neon (Ne) in Fm3̄m; rVV10 (remark: doubtful: two programs disagree under rVV10); V/N 16.6 Å^3/atom
Au₃Ga₂ in P3̄m1; OFR2; electronic DOS in a window of about ±0.2 eV centered on the Fermi energy 0.294 states/eV per atom
Al₂Co₃Ni in Cm, (100) in-plane biaxial strain of +1.6%; DFT-r2SCAN; V/N 11.8 Å^3/atom
Bi₂O₆RuTi in C2/m; TPSS; formation enthalpy -1.48 eV per atom
Al₂As₂InSb in Cm; DFT-PBEsol (remark: without LO-TO splitting); highest Γ-point phonon frequency 348 cm^-1
rock-salt CdS in Fm-3m, +3.6% biaxial strain in the (111) plane; DFT-r2SCAN; strain energy 20.40 meV/atom; mean biaxial stress (tension positive) 4.511 GPa
VCo2Al in P4/mmm; MACE-MPA-0 (machine-learned potential) (remark: without LO-TO splitting); highest Γ-point phonon frequency 365 cm^-1
BiGa₂Pd₈ in C2/m; r2SCAN+SOC (remark: doubtful: it includes the strain energy of another functional's geometry); formation enthalpy -0.41 eV per atom
AuAlSnSe4 in P1; DFT-PBEsol (remark: doubtful); E − E(I4̄ ordering) 32.77 meV/atom
Li₂O₆RuSc in Fm3̄m; MS0; formation enthalpy -1.74 eV per atom
C₈H₈BrNO₂ in P2₁; rVV10; lowest q = 0 optical phonon frequency ν_opt (minus sign if imaginary) 26.28 cm^-1
Ba₂MoNbO₆ in Fm3̄m; DFT (LDA) (remark: not the ground state); total magnetic moment per atom 0.01 μB/atom